DFT results

Crystal, Symmetry, System, Theory, Volume [Å³/atom]
Co3Ni5Sn4, P3m1, -, r²SCAN, 13.7
Co2PtNi2Al5, P4mm, "P4mm chemical order, 27% hetero-pairs", MACE-MPA-0 (machine-learned potential), 12.4
Pb3Sn2HgS6, C2/m, -, PET-MAD-S 1.6 (machine-learned potential), 26.2
HfTiSnS6, Cm, -, rev-vdW-DF2, 21.6